First-principles data

At the HSE06 hybrid DFT level, the (10-10) surface of La2CrAl3 in P63/mmc (14.8 Å film) shows a magnetic moment of 0.55 μ_B/atom.

At the DFT (PBEsol) level, a (001)-oriented tetragonal MgCuP surface in P4/nmm (18.3 Å thick film) shows a calculated minimum direct band gap of 0.190 eV.

According to DFT (PBEsol), Si substituting for Ge (5-fold site) in LaRuGe3 in I4mm (1 in 15) has an energy of substitution of -0.08 eV.

At the HSE06 hybrid DFT level, monoclinic Ca₃Ag₈Ga in Cm shows a density of states within about 0.4 eV of the Fermi energy of 0.358 states/eV per atom.

At the TM level, a (112̄0)-oriented rhombohedral BaZnAl₂ surface in R3̄m (8.6 Å thick film) shows a density of states within about 0.2 eV of the Fermi energy of 0.648 states/eV per atom.

At the PET-OMat-S (machine-learned potential) level, a phosphorus substitutional on tellurium in InTe-I (1/16 substitution) shows an energy of substitution of 1.28 eV.

At the rev-vdW-DF2 level, monoclinic ZnGa₂Se₂S₂ in Pm shows a crystal density of 4.622 g/cc, an average nearest-neighbor distance of 2.375 Å, a unit cell dimension a of 6.563 Å, a lattice parameter b of 3.788 Å, a c-axis lattice parameter of 12.54 Å and a β (conventional cell) of 100.2 degrees.

At the r2SCAN meta-GGA level, a tellurium substitutional on selenium (site 2 of 2) in tetragonal Y₈CuSe₇ in I4/mmm (1/14 substitution) shows a unit cell dimension a of 8.211 Å, a c-axis lattice parameter of 11.59 Å, an average bond length at the dopant site (6 nearest neighbors) of 3.003 Å and an atomic volume change ΔΩ/Ω0 of 1.537 %.

According to DFT-LDA, tetragonal MnAl in P4/mmm has a density of states within about 0.4 eV of the Fermi energy of 0.683 states/eV per atom, a spin polarization near the Fermi level of -32.06 % and a largest atomic spin magnetic moment of 2.137 Bohr magnetons. In experiments on MnAl (τ, P4/mmm), the ordered moment is 1.94 μB (for Mn).

At the PET-OMat-S (machine-learned potential) level, orthorhombic ordered In₀.₂₅Al₀.₇₅As₀.₅P₀.₅ in Pmm2 shows a shear sound speed (polycrystalline) of 3.273 km s⁻¹ and a Debye temperature ΘD from the average sound velocity of 378.7 K.

According to HSE06 hybrid DFT, P substituting for Se (site 3 of 4) in MgCd5Se4Te2 in P3m1 (1 in 12) has a calculated width of the largest electronic gap close to EF of 1.313 eV and a calculated highest occupied to lowest unoccupied eigenvalue gap of 0.000 eV.

At the r2SCAN meta-GGA level, a neutral palladium-site vacancy (site 1 of 5) in tetragonal CrPd₁₄Ga in P4/mmm (periodic cell with 32 atoms) shows a density of states within about 0.4 eV of the Fermi energy of 1.137 states/eV per atom, a spin polarization near the Fermi level of 23.82 % and a largest atomic spin magnetic moment of 3.431 Bohr magnetons.